* ZrW2CrN2 (space group P4mm): MACE-MPA-0 (machine-learned potential) (remark: without LO-TO splitting) highest Γ-point phonon frequency 631 cm^-1
* C50H48N6Se2 (space group P-1): r²SCAN+D3(BJ) (remark: without LO-TO splitting) highest Γ-point phonon frequency 3253 cm^-1
* SSe<sub>2</sub>SnZn<sub>2</sub> (space group Imm2): DFT (PBEsol) (remark: without LO-TO splitting) highest Γ-point phonon frequency 210 cm^-1
* CdZn3SeTe3 (space group Amm2): Stillinger-Weber (force field) (remark: without LO-TO splitting) highest Γ-point phonon frequency 297 cm^-1
* AlC<sub>2</sub>OTi<sub>4</sub> (space group P-6m2): hybrid DFT (HSE06) (remark: without LO-TO splitting) highest Γ-point phonon frequency 698 cm^-1
* Mo<sub>5</sub>Nb<sub>2</sub> (space group R-3m): PET-OMat-S (machine-learned potential) (remark: without LO-TO splitting) highest Γ-point phonon frequency 244 cm^-1
* BeN<sub>4</sub>Sc<sub>2</sub>Si (space group I-42m): DFT (PBEsol) (remark: without LO-TO splitting) highest Γ-point phonon frequency 751 cm^-1
* Mg<sub>3</sub>N<sub>3</sub>P (space group P6<sub>3</sub>/mmc): DFT (r2SCAN) (remark: without LO-TO splitting) highest Γ-point phonon frequency 1016 cm^-1